Calculated properties

Crystal & Case & Method & Remark & Strain energy relative to the stress-free cell [meV per formula unit] & Mean in-plane stress (positive if tensile) [GPa] & Imposed biaxial strain (positive if tensile) [%] \\
\hline
RP Sr4Ti3O10 & (001) film clamped to the lattice of SrVO3, space group Cmce & DFT-LDA & not checked against measurements & 151.4 & -6.1 & -1.89 \\